LDA gives orthorhombic YNi$_{2}$Rh$_{3}$ in Cmmm (remark: doubtful: it includes the strain energy of another functional's geometry) an enthalpy of mixing ΔH$_{mix}$ from the P6/mmm end members YNi$_{5}$ and YRh$_{5}$ of 2.884 meV per atom.